First-principles data

With one-shot HSE06 on r2SCAN+rVV10 orbitals and geometries, we obtain for a free-standing (101) film of 16 cation layers cut from polar orthorhombic (Pca21) HfO2 (polar axis c, bare, faces named by its polarization as cut) (remark: not checked against measurements; the film left that phase as it relaxed, and what it became depends on the search; the phase may yet survive in DFT; a lower form may have been missed; the k-mesh can miss a band edge) an ionization energy I at the face with positive polarization charge of 6.23 eV, an ionisation energy at the polarisation's negative face of 6.55 eV, a P+ surface electron affinity of 1.85 eV, an electron affinity (negative polarization face) of 2.17 eV and a calculated energy gap (counting any surface states) of 4.38 eV.
With one-shot HSE06 on r2SCAN+rVV10 orbitals and geometries, we obtain for a vacuum-separated ZrO2 (011) slab containing 8 cation layers and constructed from the monoclinic structure (space group P21/c) (3 H2O adsorbed on each surface per 38 Å² cell) (remark: this method missed its lab check; sensitive to the arrangement of H; the k-mesh can miss a band edge) an E_vac − E_VBM(bulk) averaged over both surfaces of 6.71 eV.
With r2SCAN+rVV10, we obtain for a substrate-free Hf0.5Zr0.5O2 film with a thickness of 5 cation layers, cut parallel to the (111) plane of the polar Pca21 crystal (polar axis c, Hf and Zr in alternate planes, in-plane lattice relaxed, with areas as cut, bare) (remark: not checked against measurements; the k-mesh can miss a band edge) an ionization energy I at the face with positive polarization charge of 5.23 eV, an ionisation energy at the polarisation's negative face of 7.33 eV, a P+ surface electron affinity of 2.47 eV, an electron affinity (negative polarization face) of 4.57 eV and a calculated energy gap (counting any surface states) of 2.76 eV.
With r2SCAN+rVV10, we obtain for a free-standing slab model of the anatase (I41/amd) TiO2 (100) surface containing 8 cation layers (2×1 slab, 4 NH replacing as many O per surface per 72 Å² cell) (remark: the same calculation in HSE06 missed its lab check; sensitive to the arrangement of H; the k-mesh can miss a band edge) an E_vac − E_VBM(bulk) averaged over both surfaces of 6.65 eV.
Calculations on a free-standing θ-Al2O3(-201) slab (C2/m) with 4 cation layers (orientation given in the axes of a 11.8 × 2.9 × 5.6 Å cell, both faces clean) with one-shot HSE06 on r2SCAN+rVV10 orbitals and geometries (remark: not checked against measurements; the film left that phase as it relaxed, and what it became depends on the search; the k-mesh can miss a band edge) yield an average ionization potential of the two surfaces of 8.82 eV, a depth of the conduction band minimum below the vacuum level, averaged over both faces of 2.76 eV and a calculated energy gap (counting any surface states) of 6.06 eV.
With one-shot HSE06 on r2SCAN+rVV10 orbitals and geometries, we obtain for a free-standing (001) film of 13 cation layers cut from rutile (P42/mnm) GeO2 (bare) (remark: not checked against measurements; the k-mesh can miss a band edge) an average ionization potential of the two surfaces of 8.06 eV, a depth of the conduction band minimum below the vacuum level, averaged over both faces of 5.44 eV and a calculated energy gap (counting any surface states) of 2.63 eV.